Computed values

- AlB₂N₃ (C2/m), at 1 GPa: r2SCAN+rVV10 maximum first-shell bond length around nitrogen 1.514 angstrom, relative volume variation -2.524 %